DFT results

formula & case & theory & remark & VBM relative to wurtzite, aligned at the anions [eV] & shift of the conduction band minimum from its wurtzite-phase value, referenced to the anions [eV] \\
\hline
layered hexagonal GaN alloyed with Yb (8.33% of the cation sublattice), flat layers imposed & zero pressure, one Ga$_{44}$Yb$_4$N$_{48}$ SQS & HSE06 on r2SCAN+rVV10 geometries & not checked against measurements; 4f levels left out & 0.62 & -0.03 \\
zinc blende Ga0.75Sc0.25N with Lu on 4.17% of the cation sites & stress-free, one quasi-random Ga34Sc12Lu2N48 cell & HSE06 on r2SCAN+rVV10 geometries & not checked against measurements & -0.12 & -0.21 \\